DFT results

Crystal & Theory & Remark & Migration barrier of the pair of substitutional P and a vacancy on Rh sites (along [-111]) [eV] & Migration barrier of the pair of substitutional P and a vacancy on Rh sites (along [1-45]) [eV] & Migration barrier of the P interstitial or interstitialcy (along [-111]) [eV] & Migration barrier of the P interstitial or interstitialcy (along [1-45]) [eV] \\
\hline
P transport along the Σ7 symmetric tilt grain boundary of fcc Rh (boundary plane (321), tilt axis [-111]) & PBEsol & the same calculation in r2SCAN missed its lab check & 1.14 & 1.69 & 1.98 & 2.13 \\